DFT results

Compound & Space group & Case & Theory & Remark & Result & lab value \\
\hline
ordered MoSe$_{0.5}$Te$_{1.5}$ & #6 & isolated sheet, 1 layer & HSE06+D3(BJ) & - & density of states within about 0.2 eV of the Fermi level 0.138 states/eV per atom & - \\
Y3Cu4Si2 & C2/m & neutral Y vacancy (site 2 of 2), 27-atom cell & GAM & - & density of states within about 0.4 eV of the Fermi level 0.553 states/eV per atom & - \\
Sc-Ir-Bi compound ScIrBi & #216 & - & DFT (LDA) & - & formation energy -0.5 eV per atom & - \\
fergusonite terbium niobate & - & - & DFT-r2SCAN & - & net magnetic moment 1.0 μB per atom & - \\
Pd-Au compound PdAu & #12 & neutral missing Au atom, 36-atom cell & r2SCAN+D3(BJ)-ATM & - & density of states within about 0.4 eV of the Fermi level 0.932 states/eV per atom & - \\
ordered Ge$_{0.9375}$Si$_{0.0625}$ & #8 & neutral missing Ge atom (site 13 of 15), 64-atom cell, Ge-rich & DFT-HSE06 & doubtful: it includes the strain energy of another functional's geometry & formation energy 3.3 eV & - \\
ordered Mg$_{0.125}$Cd$_{0.125}$Zn$_{0.75}$O & #6 & - & DFT-r2SCAN & - & lattice constant a 5.699 Å; lattice constant b 3.273 Å; lattice constant c 10.55 Å & - \\
niobium vanadium oxide (NbVO$_{5}$) & #62 & - & CAM-B3LYP & - & calculated widest gap near the Fermi level 6.309 eV; calculated gap between filled and empty levels 6.309 eV & - \\
(10$\bar{1}$0)-oriented Y$_{3}$Sb$_{2}$Te surface & #164 & 11.2 Å film & r2SCAN+D3(BJ)-ATM & - & surface energy 1.6 J/m² & - \\
magnesium cadmium zinc telluride (MgCd$_{2}$Zn$_{4}$Te$_{7}$) & #160 & neutral interstitial O, 42-atom cell & DFT-HSE06 & - & largest shift of a host atom 0.409 Å & - \\
lanthanum oxide (LaO$_{2}$) & #38 & (010) facet, 5.6 Å film & HISS & - & calculated band gap 4.7 eV & - \\
yttrium silver germanide (Y$_{2}$AgGe$_{2}$) & #127 & substitutional Si on the Ge site, 1 in 12 & DFT-r2SCAN & - & density of states within about 0.4 eV of the Fermi level 0.404 states/eV per atom & - \\
zirconium tantalum nitride (ZrTaN$_{3}$) & #62 & (100) facet, 11.4 Å film & DFT-PBEsol & - & ionization potential 5.6 eV & - \\
Zr$_{5}$GeSb$_{3}$ & #193 & substitutional Ga on the Ge site, 1 in 4 & r2SCAN+SOC & doubtful: it includes the strain energy of another functional's geometry & substitution energy 0.1 eV & - \\
LaFeIn5 & P4/mmm & Hg substituting for In (12-fold site), 1 in 20 & DFT-PBEsol & not the ground state & substitution energy 0.0 eV & - \\
SnHgS2 & P-3m1 & (11-20) surface, 9.1 Å film & TM & doubtful: it includes the strain energy of another functional's geometry & surface energy 0.5 J/m² & - \\
zinc selenide & #136 & - & DFT (LDA) & - & calculated widest gap near the Fermi level 1.181 eV; calculated gap between filled and empty levels 1.181 eV & ZnSe (cubic, F-43m): band gap 2.67 eV (300 K) \\
niobium cobalt ruthenium silicide (Nb$_{3}$CoRu$_{2}$Si$_{3}$) & #38 & - & DFT-HSE06 & doubtful: it includes the strain energy of another functional's geometry & formation energy -0.7 eV per atom & - \\
DyFe4Si2 (100) & P4_2/mnm & d_slab = 3.5 Å & DFT-PBEsol & - & work function 4.4 eV & - \\
Pt-In-Ga compound PtInGa & #216 & - & DFT-r2SCAN & - & density 10.60 g/cm³; mean distance to the nearest neighbour 2.683 Å; mean distance from In to its 4 nearest neighbours 2.683 Å; mean distance from Ga to its 4 nearest neighbours 2.683 Å & - \\
Ti-Mn-Rh compound TiMnRh$_{2}$ & #123 & (110) facet, 6.5 Å film & SevenNet-l3i5 (machine-learned potential) & - & surface energy 1.5 J/m² & - \\
ordered Ga$_{0.5}$Al$_{2.5}$N$_{2}$P & #8 & neutral antisite Al on the P sublattice (site 2 of 2), 24-atom cell, from the pure elements & DFT-HSE06 & doubtful: it includes the strain energy of another functional's geometry & formation energy 4.4 eV & - \\
Sr3InO & P63/mmc & - & WC & doubtful: it includes the strain energy of another functional's geometry & formation energy -1.4 eV per atom & - \\
HgZnO2 & R-3m & (11-20) surface, 8.0 Å film & DFT-PBEsol & - & surface energy 0.5 J/m² & - \\